Simulation summary

compound & system & theory & remark & result \\
\hline
α-cristobalite SiO$_{2}$(101) with a single-silanol density of 4.9 nm⁻² & band of the C-C stretch of CH3 bonded to C (mixed with the N-C stretch of CH3 bonded to N; the higher in wavenumber of 2 such; 3 modes per cell) at the reacting site after the step O-H* + Hf(NEtMe)4 → O-Hf(NEtMe)3* + HNEtMe, A$_{cell}$ = 1.6 nm² & r²SCAN+rVV10 & not checked against measurements; the product may have lower forms & infrared intensity (per cell, field normal to the surface) 210 km/mol \\
Si(110) covered with hydrogen except at the reacting site & band of the antisymmetric B-H stretch of BH2 bonded to two Ge (one mode per cell) at the reacting site after the step B2H6(g) → BH3* + BH3(g) (at two bonded surface atoms (bare Ge and bare Ge)), A$_{cell}$ = 1.3 nm² & GGA-PBEsol & not checked against measurements; the product may have lower forms; rough, from few k-points & infrared intensity (per cell, summed over both in-plane directions) 36 km/mol \\